Simulation summary

| Crystal | Space group | System | Method | Remark | Result |
|---|---|---|---|---|---|
| Zn<sub>3</sub>AsCl<sub>3</sub> | No. 6 | V<sub>Zn</sub><sup>×</sup> defect (site 2 of 3), 28-atom simulation cell | HSE06 | - | theoretical widest band gap in the vicinity of the Fermi level 1.998 eV; theoretical HOMO-LUMO energy gap ΔE<sub>HL</sub> 1.998 eV |
| SrCuO<sub>6</sub>I | No. 149 | H<sub>i</sub><sup>×</sup> defect, 27-atom simulation cell | HSE06 | doubtful: two programs disagree under PBEsol | theoretical widest band gap in the vicinity of the Fermi level 2.301 eV; theoretical HOMO-LUMO energy gap ΔE<sub>HL</sub> 2.301 eV; net μ<sub>spin</sub> per cell 5 Bohr magnetons; maximum site-projected spin moment 1.105 Bohr magnetons |